First-principles data

## a single Cu adatom on Cu(100) with a quarter monolayer of N
DFT (PBEsol) results
remark: not checked against measurements; the added element's arrangement is assumed
surface migration energy by the hopping mechanism, easiest direction: 0.796 eV